DFT (PBEsol) run on GaAlSb2 (R3m) finished: mean atomic volume = 29.0 Å³/atom
optB88-vdW run on tetragonal CdSn3O4 (P4mm) finished: mean atomic volume = 19.4 Å³/atom
DFT (PBE) run on cubic potassium hexachloropalladate(IV) (Fm-3m) (remark: doubtful) finished: static dielectric constant = 9.6
PW91 run on cubic ordered Ca0.5Sr0.5SnO3 (Fm-3m) finished: bulk elastic modulus = 150 GPa
PET-OMat-S (machine-learned potential) run on tetragonal Ba2La2CuO6 (I4/mmm) finished: softest optical mode frequency at q = 0 (negative if unstable) = -45.51 1/cm
AM05 run on cubic NaSn3 (Pm-3m) (remark: without LO-TO splitting) finished: maximum zone-center phonon frequency (no LO-TO splitting) = 172 1/cm
DFT (PBEsol) run on trigonal ZrSi5C6 (P3m1) finished: effective mass of electrons = 0.31 m₀
rVV10 run on SnGe7SSe7 (Pm), -0.75% uniaxial strain along [001] (remark: doubtful) finished: effective mass of electrons = 0.41 m₀